Computed values

Within r2SCAN, W at the coincidence boundary between Cu (111) and 3C-SiC (-1-1-1) terminated by C (substituting on the most open Cu site, one solute atom per 0.72 nm², matched at 13:9 surface cells, rotated by 13.9°, SiC strained by -1.4% and -1.4%) (remark: not checked against measurements; an idealized interface, with no sites tried inside the SiC) is found to have an impurity segregation energy with respect to the substitutional position in bulk Cu (negative = attractive) of -0.24 eV.